| Compound | Symmetry | System | Theory | Remark | Result |
|---|---|---|---|---|---|
| zinc-blende GaAs | - | complex formed by a silicon-on-arsenic substitution and an arsenic-site vacancy, +1 charge state, S = 1/2, symmetry close to Cs | DD-PBE0 on HSE06 geometries | this charge is never the stable one | summed spin population Σρ(As) 0.25 electrons; summed spin population Σρ(Ga) 0.74 electrons; summed spin population Σρ(Si) 0.00 electrons |
| amorphous gallium-zinc oxide (1:1 Ga:Zn) | - | Zn atom (bonded to 4 O at 1.90 to 2.04 Å), no defects, quench #4 | r2SCAN with semicore states | such values missed their lab check; a learned potential made the glass | ⁶⁷Zn C_Q 23.5 MHz |
| SiH2I2* → SiH2I* + I* reaction on Ni-precovered (22.9 Ni/nm²), Ni-terminated δ-Ni2Si(100) with axes b < a < c | - | slab area 1.05 × 10⁻¹⁴ cm² per cell | optB88-vdW//rev-vdW-DF2 | the same calculation in rev-vdW-DF2 missed its lab check on clean surfaces' barriers; it may split as it lands; the saddle is mainly another motion than the bond's breaking; further bonds break past the saddle | forward activation barrier from the adsorbed reactant 0.07 eV |
| HfSiO4 | I41/amd | P on Si's site next to a vacancy of O, charge 0, spin 1/2, about Cs symmetry, nucleus: O with 1 Si at 1.63 Å and 2 Hf at 2.13 to 2.26 Å, 5.68 Å from the atom with the most spin | r2SCAN on HSE06 geometries | this charge is never the stable one; in a test radical the isotropic part was over 25% off the all-electron value | ¹⁷O isotropic hyperfine coupling constant -21.0 MHz; electron–nuclear dipolar coupling constant T for ¹⁷O (A∥ = A_iso + 2T) -1.01 MHz |
| aqueous [Ti(C2H8O7P2)(OH)2(H2O)2]²⁺ | - | octahedral, singlet, ligand bound by 2 phosphoryl O, protonated at alcohol O and phosphoryl O ×4; ligand, in any protonation state: 1-hydroxyethane-1,1-diphosphonate | B3LYP-D4/C-PCM with 12 explicit outer waters | a species often fell apart among outer waters | average Ti–O bond distance for coordinated phosphoryl groups 2.060 Å; average Ti–OH bond length 1.809 Å; d_avg(Ti–OH₂) 2.070 Å; number of H-bonds donated to outer-shell waters 9; number of H-bonds accepted by the solute from the outer waters 3 |
| IrCl3 adsorbed on the Ir(111) surface precovered with 7.8 × 10^14 Cl atoms/cm² | - | slab area 1.03 × 10⁻¹⁴ cm² per cell | rev-vdW-DF2 | the layer rearranges into a higher form than its reference, and a lower one may exist; an adsorbed state may be short-lived; the search may have missed a lower arrangement of the layer | d_min(Ir_ads-Ir_surf) 2.57 Å; shortest interfacial Cl–Ir bond, adsorbate Cl to surface Ir 2.37 Å; length of the longest Ir-Cl bond within the adsorbed species 2.33 Å |
| amorphous SiO2 with 4.1 OH/nm² | - | reaction O-H* + O-Mn(iPr-amd)* → (O)2Mn* + HiPr-amd (later ligand exchange; following O-H* + Mn(iPr-amd)2 → O-Mn(iPr-amd)* + HiPr-amd; the grafted Mn is bonded to one O and one OH of the surface; iPr-amd = N,N'-diisopropylacetamidinato), slab model with a 1.45 nm² lateral cell | rev-vdW-DF2//r2SCAN+rVV10 | not checked against measurements; one patch of a glass that a learned potential made | energy of reaction to the separated products, best of the sites examined 0.91 eV |
| wurtzite ZnO | No. 186 | complex formed by a copper-on-zinc substitution and a silicon-on-zinc substitution, charge +2, C1 symmetry, local vibrational mode: the highest of 4, mainly a stretch of O-Si | DFT-r2SCAN | its lab check passed, but had no case like this | harm. freq. 885 1/cm; wavenumber ν̃ in the harmonic approximation (Si-30 replacing Si-28 on the defect's Si site) 872 1/cm; harmonic frequency ω with an O atom 1.64 Å away from the defect's Si labeled as ¹⁸O instead of ¹⁶O 860 1/cm |
| ZrO2, polar orthorhombic phase (Pca21) | - | (101) film at 0% in-plane biaxial strain, single-domain switching, polar and nonpolar (spacer) layers trading places | DFT-PBEsol | the same calculation in r2SCAN+rVV10 missed its lab check; another path to the same state is lower; real films switch at far lower fields | intrinsic coercive field from the maximum slope of the switching path, forward 12.9 MV/cm; backward intrinsic coercive field (maximum-slope estimate from the switching path) 12.8 MV/cm |
| Ruddlesden-Popper Sr4Ti3O10 with 2 Sr replaced by Ba per 2 formula units | - | lowest arrangement found, stress-free, space group Cm, the ideal Ruddlesden-Popper cell's axes a ≤ b | DFT-PBEsol | not checked against measurements; functionals disagree on whether it's polar; the cell is polar, so this may be a frozen ferroelectric's response; includes local shifts around the defects | formal-charge ionic polarization 4.0 μC/cm2 |
| an S vacancy near the interface of amorphous SiO2 on monolayer MoS2 | - | 1.5 Å into the monolayer MoS2 from interface 2, at a site bonded to 3 Mo, Fermi level at the VBM of monolayer MoS2, against orthorhombic S8 | HISS | one site in one model; includes a wider rearrangement of the stack; not converged with the cell's size; the defect moves or rebonds away from this site; not checked against measurements | E^f (q = 0) 3.15 eV |
| Al(CH3)2Cl + BCl3 → Al(CH3)Cl2 + BCl2CH3 TS (ligand exchange, gas phase) | - | singlet pathway | ωB97X-D3(BJ) | - | d(B–C) of the forming bond 2.43 Å; BO_Mayer(B–C) of the forming bond 0.25 |
| Si3N4 (amorphous, surface NH2: 4.3 nm⁻², surface NH: 4.3 nm⁻²) | - | band of the antisymmetric deformation of CH3 bonded to N (12 modes per cell) at the reacting site after the step N-H* + Hf(NMe2)4 → N-Hf(NMe2)3* + HNMe2, computational cell 1.2 nm² in area | r2SCAN+rVV10 | not checked against measurements; one small patch, and a learned potential made the glass; the product may have lower forms | out-of-plane IR intensity per cell 17 km/mol |
| amorphous oxide with a metal composition of In:Ga:Zn = 3:1:1 | - | O atom (bonded to 2 In and 2 Zn; 3.06 Å from the defect) at interstitial H (charge -1; as H on metal; nearest metals In at 1.9 Å, In at 1.9 Å, Ga at 3.2 Å, Ga at 3.3 Å and Ga at 3.3 Å) | DFT-r2SCAN | such values missed their lab check; a learned potential made the glass; usually not the lowest form at this charge; the sign means little, as η is near 1 | ¹⁷O quadrupole coupling C_Q (eQV_zz/h) 2.90 MHz; electric-field-gradient (EFG) asymmetry η 0.90 |
| amorphous In2O3 (a-In2O3) | - | In atom (with a share of the trapped electrons; neighbours O at 2.08, 2.22 and 2.26 Å; nearest metal In at 2.93 Å; 3.18 Å from the defect) at interstitial H (charge -1; as a hydroxyl; nearest metals In at 2.4 Å, In at 2.6 Å, In at 2.6 Å, In at 2.9 Å and In at 2.9 Å) | LAK ΔSCF on r2SCAN geometries | not checked against measurements; a learned potential made the glass; it may ionize in a larger cell; metals trap two of the electrons, and in HSE06 such forms are almost never as stable as charge +1; includes a lasting rearrangement of the glass; without the cell's charged background, about 0.2 eV higher per unit of positive charge | In 3d core-level binding energy shift relative to the In average in the defect-free film -0.29 eV |
| near-interface C vacancy at nitrided SiO2 on the polar faces of 4H-SiC | - | 3.2 Å into the 4H-SiC from interface 2, the C face, (000-1), of 4H-SiC against nitrided SiO2, at a site bonded to 4 Si | DFT-HSE06 | one site in one model; the carrier is trapped on other atoms nearby; involves a charge that breaks a bond of the interface's own; this method missed its lab check | isotropic C-13 hyperfine coupling of the atom with the largest spin density, charge state +1 71.2 MHz |